Relaxed structures from a DFT study of an O vacancy holding one H in amorphous In-Nb oxide (In:Nb = 5:1)

They can include metastable forms and reference structures, such as a clean host or a free molecule. Learned potentials proposed many of the starting structures, and made any amorphous part.

A periodic cell (HIn50Nb10O99, charge +1), relaxed in r2SCAN:
160
Lattice="12.8532 0 0 0 12.8532 0 0 0 12.8532" pbc="T T T"
O 9.437 5.796 0.025
In 8.963 11.684 0.033
O 7.576 0.332 0.097
O 2.128 8.521 0.072
O 11.01 11.522 0.153
O 4.108 0.816 0.32
In 4.165 5.55 0.338
In 5.667 12.34 0.425
O 7.897 3.312 0.645
O 10.575 8.496 0.69
O 1.986 5.623 0.764
O 12.171 6.453 1.01
O 6.386 5.659 1.095
O 4.27 3.478 1.289
O 10.807 1.764 1.397
Nb 10.243 6.591 1.432
O 3.392 10.933 1.381
O 5.963 8.813 1.639
O 1.49 0.661 1.66
O 0.617 3.129 1.694
In 2.521 7.63 1.894
O 0.235 9.436 1.881
In 11.108 10.433 1.913
In 6.258 3.736 2.012
In 1.433 11.349 2.017
O 9.116 11.158 2.098
In 9.261 2.824 2.208
In 2.569 2.466 2.322
O 10.318 4.788 2.348
In 0.53 5.126 2.294
O 4.207 6.463 2.358
O 8.723 7.289 2.486
O 6.023 11.95 2.53
In 12.436 1.292 2.688
In 6.518 7.076 2.674
In 4.771 10.183 2.72
O 12.374 11.958 2.915
O 7.245 2.165 3.104
O 1.194 6.858 3.257
O 11.216 6.878 3.539
O 3.147 8.96 3.452
O 3.642 1.24 3.664
In 7.936 11.295 3.718
In 5.671 0.9 3.841
O 6.162 4.734 3.827
In 12.781 8.379 3.775
O 2.427 4.17 3.892
O 11.072 9.671 3.916
O 2.372 11.655 3.981
O 1.07 1.768 4.208
O 9.468 3.451 4.215
O 12.484 4.365 4.209
In 4.121 5.505 4.209
Nb 10.647 5.081 4.325
In 9.539 8.223 4.315
O 11.103 1.027 4.408
O 7.659 9.29 4.357
O 5.837 7.242 4.711
In 11.48 11.84 4.87
Nb 2.314 0.304 4.966
O 4.913 10.08 4.951
In 7.439 3.32 5.077
O 9.296 6.232 5.078
O 6.776 12.434 5.055
Nb 1.23 3.452 5.348
O 1.1 9.239 5.326
Nb 3.204 8.842 5.38
O 9.397 11.532 5.41
O 5.699 2.231 5.503
O 2.94 7.023 5.531
Nb 6.508 8.845 5.897
O 0.674 12.527 5.925
In 10.641 2.309 5.986
O 2.595 2.485 6.153
O 10.791 4.515 6.234
O 4.452 4.949 6.238
O 3.566 12.84 6.329
O 8.609 2.097 6.449
O 10.095 8.433 6.367
In 5.282 11.667 6.512
In 8.28 0.08 6.577
O 1.194 4.893 6.628
O 12.692 2.605 6.665
O 7.748 4.639 6.654
In 6.221 5.97 6.677
O 4.804 8.38 6.821
O 11.806 10.807 6.771
O 2.773 9.853 6.946
O 6.921 10.33 6.946
In 4.486 2.866 7.014
O 7.504 7.664 6.982
In 9.829 6.487 7.139
Nb 0.786 10.208 7.1
In 9.79 10.163 7.346
In 2.84 5.864 7.382
O 6.432 0.203 7.643
O 10.742 0.898 7.69
In 12.8 0.538 7.765
In 12.235 4.411 7.952
O 11.723 6.44 8.11
O 0.397 8.925 8.266
O 1.414 11.577 8.336
O 8.98 11.848 8.266
O 6.259 3.044 8.444
O 4.349 11.278 8.427
In 8.398 3.772 8.482
O 3.567 4.083 8.569
O 1.672 1.193 8.693
O 6.069 6.089 8.767
In 4.281 9.11 8.781
O 4.279 1.262 8.862
O 8.892 5.917 8.892
O 10.492 3.675 8.954
O 3.36 7.059 8.964
Nb 3.036 12.543 8.956
Nb 6.273 1.323 9.144
O 8.242 1.457 9.33
In 7.54 7.506 9.309
O 9.036 9.172 9.288
Nb 10.009 0.346 9.56
In 2.14 2.965 9.591
O 0.653 4.342 9.63
In 12.192 7.773 9.637
O 11.774 12.447 9.592
O 6.167 9.09 9.77
In 7.612 10.731 9.844
In 4.625 5.377 9.963
H 6.584 12.164 10.057
O 2.964 9.435 10.351
In 10.288 4.998 10.608
O 9.333 11.905 10.721
O 8.359 3.982 10.79
O 10.698 7.005 10.843
O 3 12.356 10.753
O 6.087 1.647 11.067
O 0.63 7.054 11.14
In 2.701 7.5 11.054
O 11.898 9.439 11.146
O 10.092 1.534 11.173
O 2.94 5.326 11.221
In 12.352 11.57 11.441
O 7.644 7.302 11.465
In 9.653 8.646 11.508
O 2.545 2.521 11.567
O 0.102 0.816 11.723
O 5.469 4.426 11.681
In 8.099 2.049 11.759
In 0.883 5.021 11.761
O 11.821 4.19 11.915
O 4.665 7.265 11.96
O 8.072 9.953 11.998
In 4.538 2.568 12.139
In 7.453 5.302 12.19
In 3.13 10.406 12.178
O 5.245 10.641 12.194
In 6.197 8.747 12.266
In 2.026 0.599 12.448
In 11.691 2.215 12.407
O 1.264 11.351 12.61
In 12.762 8.302 12.829

A periodic cell (HIn50Nb10O99, charge +1), relaxed in HSE06:
160
Lattice="12.8532 0 0 0 12.8532 0 0 0 12.8532" pbc="T T T"
In 8.941 11.672 0.022
O 7.556 0.311 0.063
O 9.423 5.818 0.06
O 2.114 8.503 0.091
O 10.979 11.507 0.142
O 4.12 0.788 0.27
In 4.157 5.526 0.343
In 5.665 12.321 0.432
O 7.904 3.297 0.648
O 1.976 5.602 0.747
O 10.541 8.484 0.693
O 12.153 6.474 1.011
O 6.396 5.644 1.116
O 4.283 3.453 1.281
O 10.835 1.813 1.404
O 3.355 10.899 1.391
Nb 10.235 6.61 1.455
O 1.491 0.678 1.646
O 5.954 8.806 1.653
O 0.65 3.15 1.758
In 2.538 7.617 1.9
O 0.196 9.466 1.866
In 11.081 10.445 1.911
In 6.259 3.727 2.02
In 1.408 11.371 2
O 9.093 11.166 2.088
In 9.284 2.872 2.195
In 2.575 2.477 2.345
In 0.503 5.149 2.276
O 10.357 4.813 2.352
O 4.197 6.434 2.356
O 8.722 7.271 2.519
O 5.997 11.933 2.524
In 12.454 1.318 2.694
In 6.525 7.079 2.671
In 4.747 10.174 2.717
O 12.349 11.977 2.9
O 7.236 2.161 3.097
O 1.168 6.879 3.218
O 11.21 6.882 3.544
O 3.134 8.947 3.462
O 3.651 1.245 3.655
In 7.92 11.268 3.71
In 5.669 0.899 3.846
O 6.158 4.702 3.836
In 12.773 8.399 3.755
O 11.053 9.661 3.897
O 2.464 4.182 3.952
O 2.328 11.693 3.957
O 1.092 1.79 4.217
O 9.467 3.498 4.189
O 12.495 4.397 4.224
In 4.164 5.512 4.224
Nb 10.668 5.083 4.335
In 9.538 8.219 4.343
O 11.147 1.05 4.42
O 7.655 9.277 4.368
O 5.847 7.228 4.695
In 11.467 11.861 4.848
O 4.882 10.06 4.943
Nb 2.309 0.312 4.957
O 6.756 12.411 5.033
In 7.454 3.286 5.071
O 9.356 6.241 5.132
O 1.085 9.24 5.321
Nb 1.264 3.469 5.356
Nb 3.18 8.836 5.383
O 9.393 11.536 5.377
O 5.706 2.222 5.51
O 2.942 7.028 5.528
Nb 6.47 8.84 5.883
O 0.695 12.554 5.931
In 10.668 2.308 6.002
O 2.601 2.49 6.164
O 10.814 4.5 6.232
O 8.646 2.024 6.342
O 4.483 4.97 6.256
O 3.582 12.829 6.272
O 10.074 8.454 6.394
In 8.259 0.051 6.543
In 5.276 11.662 6.509
O 1.228 4.888 6.642
O 12.717 2.626 6.678
O 7.745 4.578 6.665
In 6.264 5.945 6.699
O 11.807 10.837 6.725
O 4.775 8.394 6.807
O 6.896 10.32 6.907
In 4.495 2.876 7.001
O 7.445 7.674 6.977
O 2.729 9.813 6.954
Nb 0.774 10.226 7.091
In 9.906 6.509 7.164
In 9.814 10.186 7.347
In 2.868 5.87 7.374
O 6.441 0.192 7.636
O 10.791 0.949 7.746
In 12.826 0.557 7.762
In 12.249 4.406 7.959
O 11.777 6.443 8.124
O 9.012 11.866 8.236
O 0.318 8.988 8.26
O 1.415 11.584 8.311
O 6.263 3.03 8.432
O 4.318 11.262 8.404
In 8.385 3.854 8.535
O 3.577 4.069 8.568
O 1.689 1.184 8.704
O 6.09 6.054 8.79
In 4.271 9.104 8.781
O 4.303 1.218 8.854
O 8.886 5.971 8.859
O 10.478 3.751 8.965
O 3.375 7.044 8.968
Nb 3.043 12.539 8.955
Nb 6.301 1.326 9.118
O 8.246 1.457 9.312
In 7.526 7.522 9.305
O 9.021 9.189 9.298
Nb 10.007 0.335 9.554
In 2.153 2.957 9.582
O 0.648 4.299 9.644
O 11.748 12.431 9.625
In 12.211 7.781 9.657
O 6.154 9.085 9.756
In 7.608 10.718 9.858
In 4.624 5.356 9.959
H 6.572 12.139 10.036
O 2.985 9.405 10.376
In 10.307 5.001 10.649
O 9.298 11.923 10.707
O 2.986 12.334 10.729
O 8.367 4.012 10.807
O 10.687 7.007 10.821
O 6.106 1.675 11.031
O 0.641 7.048 11.14
In 2.715 7.487 11.077
O 10.07 1.542 11.159
O 2.946 5.327 11.213
O 11.91 9.422 11.176
O 2.575 2.498 11.54
O 7.623 7.302 11.465
In 9.639 8.623 11.518
In 12.344 11.563 11.458
O 0.096 0.809 11.748
O 5.463 4.427 11.69
In 0.891 5.02 11.744
In 8.091 2.048 11.755
O 11.836 4.176 11.925
O 4.652 7.263 12.014
O 8.069 9.939 11.996
In 4.554 2.549 12.129
In 7.445 5.315 12.205
In 3.116 10.389 12.193
O 5.228 10.617 12.227
In 6.184 8.738 12.285
In 2.028 0.601 12.437
In 11.666 2.198 12.383
O 1.267 11.361 12.6
In 12.76 8.299 12.844

A periodic cell (In50Nb10O100), relaxed in r2SCAN:
160
Lattice="12.8532 0 0 0 12.8532 0 0 0 12.8532" pbc="T T T"
O 1.998 8.342 0.014
O 7.557 0.44 0.105
O 9.414 5.767 0.087
O 10.919 11.461 0.137
In 8.878 11.745 0.103
O 4.055 0.754 0.17
In 4.083 5.658 0.386
O 7.85 3.369 0.713
O 1.952 5.296 0.684
O 10.514 8.459 0.726
O 6.308 5.696 1.147
O 12.126 6.415 1.117
O 4.216 3.457 1.381
O 10.712 1.718 1.471
Nb 10.19 6.561 1.503
O 3.032 10.254 1.513
O 6.126 8.748 1.628
O 1.504 0.637 1.65
O 0.461 3.06 1.737
O 0.149 9.446 1.829
In 11.021 10.409 1.9
In 2.658 8.076 1.991
In 1.306 11.37 2.024
In 6.196 3.781 2.061
O 9.077 11.225 2.141
In 4.967 10.356 2.213
In 9.196 2.831 2.265
In 0.639 5.146 2.314
In 2.48 2.449 2.383
O 10.249 4.769 2.426
O 4.111 6.556 2.381
O 8.692 7.242 2.582
O 6.102 11.96 2.722
In 12.367 1.299 2.773
In 6.447 7.046 2.796
O 12.295 11.972 2.903
O 1.305 7.012 3.137
O 7.206 2.257 3.175
O 11.214 6.856 3.597
O 3.682 9.041 3.631
O 3.645 1.239 3.694
In 12.713 8.355 3.674
O 2.331 4.175 3.822
O 6.094 4.907 3.836
In 7.954 11.356 3.803
In 5.681 0.88 3.872
O 10.978 9.683 3.873
O 2.341 11.666 3.91
O 1.093 1.759 4.214
O 12.495 4.409 4.216
In 3.973 5.46 4.193
O 9.467 3.412 4.29
Nb 10.664 5.043 4.381
In 9.593 8.188 4.386
O 11.103 0.973 4.509
O 7.822 9.345 4.499
O 5.786 7.47 4.855
In 11.537 11.745 4.91
Nb 2.324 0.259 4.961
In 7.431 3.36 5.14
O 9.329 6.225 5.165
O 6.892 12.537 5.181
O 0.482 9.491 5.258
O 5.285 10.135 5.31
Nb 1.179 3.403 5.446
Nb 3.819 8.681 5.442
O 5.695 2.258 5.504
O 3.013 6.98 5.512
O 9.466 11.547 5.524
O 0.676 12.515 5.881
In 10.631 2.284 6.05
Nb 6.795 8.997 6.077
O 2.634 2.566 6.194
O 10.792 4.461 6.269
O 4.451 4.954 6.252
O 3.571 12.797 6.334
O 10.156 8.485 6.447
O 8.598 2.174 6.576
O 12.7 2.598 6.639
O 1.145 4.925 6.63
O 2.727 9.624 6.635
In 5.378 11.766 6.606
In 8.381 0.135 6.681
O 7.616 4.683 6.702
In 6.142 6.101 6.725
Nb 0.783 10.033 6.999
O 11.833 11.011 7.047
In 4.57 2.906 7.068
O 7.641 7.626 7.087
O 5.074 8.281 7.058
In 9.79 6.527 7.208
O 7.148 10.365 7.262
In 2.803 5.847 7.378
In 9.867 10.221 7.446
O 6.5 0.258 7.713
In 12.699 0.186 7.815
O 10.729 0.948 7.797
In 12.175 4.366 7.999
O 11.654 6.377 8.182
O 0.398 8.731 8.161
O 1.478 11.413 8.279
O 4.322 11.141 8.361
O 9.004 11.898 8.384
In 8.304 3.74 8.509
O 1.587 1.016 8.649
O 6.191 3.029 8.595
O 3.52 4.055 8.568
O 6.057 6.14 8.842
O 4.216 1.207 8.868
O 3.353 7.042 8.947
In 4.371 9.033 8.901
Nb 3.01 12.421 8.914
O 10.425 3.64 8.988
O 8.876 5.882 8.951
Nb 6.197 1.212 9.294
In 7.574 7.49 9.397
O 9.1 9.162 9.37
O 8.195 1.525 9.459
In 2.124 2.798 9.459
O 0.668 4.205 9.581
Nb 9.989 0.461 9.681
In 12.158 7.749 9.656
O 11.706 12.404 9.689
In 7.681 10.749 9.817
In 4.641 5.259 9.941
O 6.214 9.124 9.934
O 6.327 12.289 10.268
O 2.953 9.393 10.358
In 10.258 4.994 10.627
O 2.988 12.254 10.723
O 9.218 12.033 10.804
O 8.316 4.037 10.851
O 10.666 7.008 10.901
In 2.639 7.429 11.004
O 0.582 6.91 11.091
O 5.986 1.805 11.219
O 2.979 5.334 11.186
O 11.921 9.397 11.176
O 10.123 1.616 11.264
O 2.426 2.559 11.512
O 7.661 7.307 11.536
In 12.315 11.536 11.498
In 9.638 8.666 11.572
In 0.943 4.848 11.688
O 0.039 0.795 11.811
In 8.094 2.143 11.798
O 5.42 4.502 11.769
O 11.815 4.18 11.899
O 8.035 10.005 12.024
O 4.573 7.404 12.069
In 4.381 2.695 12.227
In 3.006 10.277 12.209
In 7.415 5.321 12.277
In 6.215 8.749 12.291
In 5.698 12.588 12.274
In 1.994 0.593 12.41
In 11.726 2.26 12.571
O 1.255 11.357 12.63
O 5.094 10.621 12.665
In 12.709 8.149 12.83

A periodic cell (In50Nb10O100), relaxed in HSE06:
160
Lattice="12.8532 0 0 0 12.8532 0 0 0 12.8532" pbc="T T T"
In 12.709 8.156 0.007
O 1.996 8.341 0.035
O 7.546 0.405 0.055
O 4.062 0.731 0.112
O 9.381 5.8 0.142
O 10.897 11.465 0.145
In 8.86 11.714 0.093
In 4.068 5.64 0.386
O 7.847 3.345 0.714
O 1.94 5.282 0.667
O 10.484 8.457 0.737
O 6.306 5.68 1.147
O 12.109 6.434 1.125
O 4.225 3.428 1.367
O 10.742 1.785 1.474
Nb 10.177 6.588 1.532
O 3.025 10.259 1.524
O 1.519 0.651 1.639
O 6.104 8.733 1.618
O 0.509 3.083 1.806
O 0.12 9.48 1.827
In 11.005 10.44 1.915
In 2.678 8.082 2.003
In 1.296 11.394 2.012
In 6.19 3.777 2.063
O 9.057 11.238 2.138
In 4.968 10.354 2.188
In 9.213 2.881 2.257
In 0.637 5.166 2.307
In 2.492 2.458 2.41
O 10.261 4.8 2.442
O 4.097 6.545 2.369
O 8.684 7.243 2.618
O 6.085 11.94 2.747
In 12.389 1.338 2.775
In 6.442 7.038 2.789
O 12.29 12.004 2.902
O 1.288 7.042 3.104
O 7.197 2.266 3.175
O 11.2 6.875 3.597
O 3.7 9.042 3.639
O 3.651 1.229 3.696
In 12.697 8.368 3.657
O 6.073 4.917 3.817
In 7.942 11.348 3.802
In 5.68 0.879 3.878
O 2.357 4.189 3.854
O 10.969 9.695 3.868
O 2.298 11.687 3.904
O 1.118 1.776 4.234
O 12.501 4.46 4.229
In 3.991 5.468 4.197
O 9.465 3.444 4.276
Nb 10.678 5.051 4.392
In 9.597 8.198 4.406
O 11.133 1.012 4.509
O 7.833 9.36 4.533
O 5.805 7.481 4.855
In 11.539 11.796 4.907
Nb 2.308 0.26 4.955
In 7.456 3.327 5.139
O 9.386 6.242 5.209
O 6.884 12.528 5.175
O 0.432 9.405 5.31
O 5.283 10.128 5.331
Nb 3.828 8.683 5.441
O 5.711 2.256 5.509
Nb 1.213 3.429 5.458
O 3.047 6.982 5.503
O 9.477 11.58 5.511
O 0.67 12.541 5.88
In 10.67 2.279 6.073
Nb 6.786 8.998 6.085
O 2.649 2.6 6.21
O 10.803 4.443 6.258
O 4.473 4.967 6.262
O 3.57 12.791 6.294
O 10.132 8.508 6.467
O 8.639 2.145 6.551
O 12.729 2.65 6.629
O 1.182 4.944 6.634
O 2.696 9.604 6.59
In 5.362 11.763 6.607
In 8.362 0.128 6.663
O 7.597 4.647 6.693
In 6.165 6.094 6.727
Nb 0.769 10.011 7.001
O 11.842 11.017 7.031
In 4.594 2.928 7.06
O 7.619 7.628 7.086
O 5.062 8.295 7.059
In 9.817 6.563 7.234
O 7.151 10.352 7.258
In 2.838 5.856 7.371
In 9.875 10.247 7.43
O 6.504 0.232 7.706
In 12.722 0.146 7.848
O 10.788 0.962 7.839
In 12.184 4.383 7.989
O 11.667 6.388 8.197
O 0.371 8.766 8.201
O 1.486 11.413 8.246
O 4.295 11.126 8.346
O 9.019 11.904 8.362
In 8.313 3.748 8.496
O 6.22 2.988 8.57
O 3.543 4.045 8.578
O 1.603 1.015 8.652
O 6.044 6.133 8.842
O 4.246 1.16 8.857
O 8.858 5.889 8.927
In 4.373 9.027 8.91
Nb 3.012 12.419 8.906
O 10.418 3.681 8.97
O 3.346 7.044 8.95
Nb 6.214 1.194 9.275
O 8.203 1.499 9.446
In 2.123 2.806 9.445
In 7.559 7.483 9.395
O 9.084 9.154 9.381
O 0.655 4.185 9.582
Nb 9.984 0.425 9.672
In 12.159 7.749 9.686
O 11.696 12.376 9.715
In 7.685 10.727 9.816
O 6.209 9.113 9.934
In 4.626 5.276 9.952
O 6.339 12.272 10.244
O 2.98 9.372 10.386
In 10.255 4.986 10.618
O 2.964 12.239 10.691
O 9.221 12.005 10.784
O 8.327 4.038 10.867
O 10.643 6.992 10.887
In 2.634 7.426 11.022
O 0.58 6.916 11.109
O 10.096 1.593 11.238
O 5.993 1.8 11.185
O 2.96 5.339 11.177
O 11.922 9.377 11.214
O 2.452 2.533 11.481
O 7.638 7.289 11.528
In 12.302 11.521 11.523
In 9.612 8.626 11.588
In 0.927 4.857 11.678
O 0.029 0.781 11.835
In 8.079 2.132 11.786
O 5.403 4.495 11.766
O 11.809 4.159 11.885
O 8.029 9.979 12.026
O 4.566 7.378 12.074
In 4.39 2.675 12.211
In 2.992 10.267 12.224
In 5.692 12.564 12.229
In 7.411 5.311 12.285
In 6.197 8.73 12.287
In 1.992 0.599 12.402
In 11.68 2.235 12.52
O 1.259 11.364 12.625
O 5.082 10.609 12.656

A periodic cell (In50Nb10O100), relaxed in r2SCAN:
160
Lattice="12.8532 0 0 0 12.8532 0 0 0 12.8532" pbc="T T T"
O 7.624 0.397 0.099
O 9.4 5.815 0.1
In 8.942 11.698 0.108
O 4.101 0.74 0.172
O 10.988 11.479 0.173
In 4.091 5.631 0.382
O 7.891 3.356 0.702
O 1.954 5.346 0.691
O 10.559 8.487 0.729
O 6.351 5.69 1.15
O 12.146 6.414 1.08
O 10.764 1.742 1.437
O 4.244 3.455 1.364
Nb 10.229 6.578 1.497
O 3.143 10.29 1.5
O 1.542 0.636 1.672
O 6.023 8.813 1.708
O 0.54 3.078 1.771
In 2.633 8.023 1.93
O 0.221 9.426 1.899
In 11.106 10.399 1.94
In 6.234 3.755 2.042
In 1.384 11.35 2.028
O 9.142 11.169 2.161
In 9.239 2.825 2.259
In 0.634 5.149 2.318
In 2.53 2.468 2.386
O 10.286 4.79 2.413
O 4.124 6.545 2.359
O 8.738 7.301 2.568
In 12.419 1.305 2.731
In 6.515 7.067 2.746
In 4.854 10.276 2.684
O 6.072 11.931 2.698
O 12.358 11.976 2.918
O 7.247 2.208 3.148
O 1.31 6.965 3.14
O 11.26 6.887 3.61
O 3.655 1.24 3.706
O 3.384 8.968 3.659
O 6.119 4.799 3.836
In 12.827 8.366 3.799
In 7.93 11.324 3.765
In 5.701 0.872 3.851
O 2.387 4.179 3.883
O 2.414 11.651 3.941
O 11.12 9.68 3.969
O 1.096 1.755 4.24
O 12.517 4.408 4.23
In 4.048 5.525 4.199
O 9.486 3.433 4.271
Nb 10.685 5.072 4.365
In 9.598 8.221 4.381
O 11.104 1.017 4.452
O 7.748 9.319 4.456
O 5.857 7.308 4.769
In 11.499 11.824 4.893
Nb 2.341 0.273 4.967
In 7.434 3.352 5.104
O 9.325 6.227 5.121
O 5.024 10.102 5.14
O 6.856 12.49 5.156
Nb 1.23 3.415 5.422
O 1.145 9.218 5.358
O 5.712 2.233 5.502
Nb 3.353 8.78 5.521
O 9.436 11.535 5.482
O 2.944 6.974 5.57
O 0.681 12.503 5.893
In 10.63 2.305 6.023
Nb 6.591 8.9 5.962
O 2.648 2.546 6.2
O 4.452 4.941 6.24
O 10.806 4.487 6.261
O 10.143 8.424 6.435
O 3.554 12.803 6.361
O 8.6 2.149 6.527
In 8.342 0.119 6.646
In 5.346 11.708 6.56
O 12.701 2.567 6.666
O 7.685 4.672 6.679
O 1.154 4.89 6.663
In 6.173 6.038 6.689
O 11.831 10.83 6.843
O 4.885 8.289 6.91
O 7.552 7.666 7.039
In 4.593 2.882 7.075
O 2.783 9.729 7.078
Nb 0.788 10.106 7.112
O 6.985 10.327 7.095
In 9.774 6.466 7.183
In 2.829 5.814 7.406
In 9.808 10.175 7.371
O 6.463 0.241 7.681
O 10.71 0.862 7.706
In 12.753 0.398 7.771
In 12.204 4.37 7.987
O 11.646 6.377 8.19
O 0.352 8.828 8.263
O 1.398 11.509 8.33
O 8.957 11.832 8.333
O 4.357 11.252 8.421
In 8.314 3.705 8.495
O 6.237 3.003 8.569
O 3.564 4.062 8.578
O 1.635 1.113 8.651
O 6.051 6.117 8.794
In 4.295 9.083 8.826
O 4.238 1.247 8.904
O 8.854 5.878 8.937
Nb 3.019 12.486 8.933
O 10.439 3.632 8.951
O 3.357 7.037 8.96
Nb 6.226 1.175 9.279
O 9.075 9.134 9.341
O 8.233 1.49 9.404
In 7.537 7.493 9.36
In 2.161 2.867 9.526
Nb 9.984 0.375 9.631
O 0.66 4.226 9.612
O 11.746 12.428 9.632
In 12.124 7.746 9.674
O 6.179 9.111 9.818
In 7.654 10.698 9.82
In 4.644 5.312 9.961
O 2.917 9.404 10.34
O 6.412 12.309 10.275
In 10.264 4.985 10.585
O 2.968 12.303 10.729
O 8.343 4.021 10.849
O 9.29 11.932 10.769
O 10.644 6.992 10.912
In 2.635 7.446 10.998
O 0.571 6.932 11.102
O 10.118 1.553 11.212
O 6.041 1.796 11.22
O 2.963 5.332 11.184
O 11.896 9.408 11.175
O 7.614 7.322 11.521
In 12.337 11.54 11.474
O 2.457 2.558 11.558
In 9.61 8.64 11.573
In 0.915 4.889 11.718
O 0.073 0.785 11.787
In 8.12 2.119 11.791
O 5.432 4.506 11.766
O 11.793 4.171 11.896
O 8.035 9.985 12.037
O 4.568 7.38 12.073
In 4.431 2.667 12.215
In 3.049 10.297 12.198
In 7.43 5.323 12.256
In 6.175 8.763 12.347
In 5.749 12.547 12.313
In 2.021 0.591 12.434
O 5.115 10.596 12.387
In 11.7 2.224 12.479
O 1.274 11.352 12.639
In 12.712 8.186 12.832
O 1.991 8.386 12.847

A periodic cell (HIn50Nb10O99, net moment 1 μB), relaxed in r2SCAN:
160
Lattice="12.8532 0 0 0 12.8532 0 0 0 12.8532" pbc="T T T"
O 4.167 0.573 0.042
O 9.434 5.784 0.005
In 12.71 8.133 0
O 10.725 11.357 0.036
In 8.681 11.851 0.205
H 6.763 12.08 0.268
In 4.056 5.596 0.358
O 8.479 1.018 0.654
O 7.801 3.56 0.731
O 1.952 5.385 0.667
O 10.565 8.45 0.749
O 6.202 5.769 1.076
O 12.12 6.372 1.075
O 4.244 3.404 1.354
O 10.946 1.871 1.54
Nb 10.183 6.505 1.479
O 6.088 8.776 1.48
O 3.107 10.276 1.499
O 1.599 0.611 1.672
O 0.621 3.082 1.723
O 0.198 9.428 1.848
In 5.125 10.573 1.766
In 11.007 10.414 1.86
In 2.613 8.097 1.994
In 9.075 2.481 2.142
In 6.196 3.861 2.073
In 1.379 11.348 2.104
O 9.05 11.187 2.196
In 0.642 5.139 2.296
O 4.083 6.617 2.348
In 2.543 2.459 2.42
O 10.224 4.762 2.376
O 8.658 7.24 2.513
In 6.403 7.122 2.729
In 12.455 1.269 2.79
O 6.126 11.939 2.844
O 12.323 11.938 2.876
O 1.264 6.976 3.132
O 7.117 2.262 3.18
O 11.205 6.837 3.581
In 12.712 8.349 3.703
O 3.669 1.279 3.773
O 6.082 4.972 3.829
O 3.156 9.052 3.783
O 10.97 9.673 3.845
In 5.681 0.867 3.926
O 2.361 4.204 3.875
In 7.954 11.32 3.886
O 2.351 11.759 3.992
O 1.1 1.759 4.222
O 9.459 3.318 4.168
O 12.471 4.354 4.194
In 3.964 5.587 4.198
Nb 10.609 4.982 4.299
In 9.566 8.159 4.317
O 11.134 0.894 4.503
O 7.767 9.28 4.467
O 5.618 7.558 4.737
In 11.538 11.685 4.897
Nb 2.336 0.324 5.076
In 7.452 3.357 5.101
O 9.295 6.17 5.084
O 0.465 9.565 5.265
O 6.869 12.529 5.285
Nb 1.136 3.436 5.402
Nb 3.711 8.714 5.447
O 5.163 10.127 5.386
O 5.747 2.217 5.587
O 2.942 6.974 5.576
O 9.448 11.525 5.553
In 10.635 2.249 5.98
Nb 6.708 8.942 6.038
O 0.701 12.552 5.955
O 2.572 2.494 6.165
O 10.736 4.425 6.236
O 4.46 4.985 6.226
O 10.176 8.459 6.369
O 8.607 2.139 6.513
O 3.574 12.824 6.497
O 12.676 2.601 6.615
O 1.15 4.893 6.641
O 7.63 4.662 6.679
In 5.389 11.76 6.68
In 8.377 0.114 6.751
In 6.139 6.067 6.817
O 2.703 9.574 6.806
In 4.46 2.963 6.944
O 7.642 7.594 7.009
Nb 0.769 10.072 7.02
In 9.861 6.505 7.116
O 5.075 8.166 7.074
O 11.807 11.053 7.05
O 7.137 10.332 7.177
In 2.798 5.843 7.38
In 9.856 10.179 7.409
O 10.709 0.979 7.822
In 12.68 0.221 7.859
O 6.544 0.115 7.98
In 12.198 4.35 7.985
O 11.718 6.377 8.119
O 0.31 8.787 8.164
O 1.449 11.451 8.324
In 8.459 3.788 8.431
O 4.344 11.149 8.446
O 9.025 11.843 8.428
O 6.137 3.151 8.467
O 3.54 4.056 8.549
O 1.6 1.057 8.692
O 8.947 5.898 8.874
O 6.138 6.097 8.907
In 4.331 9.007 8.863
Nb 3 12.441 8.91
O 4.29 1.199 9.041
O 10.498 3.681 9.024
O 3.379 6.989 8.957
Nb 6.246 1.496 9.207
O 8.246 1.692 9.282
O 9.135 9.174 9.325
In 7.656 7.495 9.352
In 2.173 2.838 9.54
O 0.657 4.181 9.609
In 12.14 7.745 9.635
Nb 9.948 0.507 9.68
O 11.584 12.363 9.741
In 7.718 10.732 9.846
O 6.233 9.14 9.862
In 4.645 5.321 9.994
O 2.866 9.32 10.289
In 10.269 5.028 10.662
O 2.986 12.183 10.722
O 8.336 4.049 10.82
O 10.629 7.054 10.852
O 8.765 12.372 10.852
In 2.608 7.363 10.968
O 0.549 6.908 11.088
O 6.242 1.572 11.192
O 10.241 1.681 11.153
O 2.924 5.239 11.152
O 11.945 9.398 11.193
O 2.543 2.462 11.548
O 7.67 7.267 11.474
In 9.722 8.749 11.614
In 12.268 11.545 11.556
O 5.436 4.34 11.718
In 0.904 4.87 11.712
O 0.073 0.766 11.81
O 4.623 7.188 11.829
In 5.54 12.31 11.762
In 8.246 2.224 11.872
O 11.807 4.189 11.927
O 8.068 9.991 11.965
In 2.846 10.204 12.147
In 4.516 2.535 12.249
In 6.199 8.629 12.154
In 7.396 5.316 12.266
In 2.031 0.553 12.437
O 4.94 10.385 12.406
In 11.792 2.258 12.565
O 1.201 11.343 12.682
O 2.02 8.307 12.848
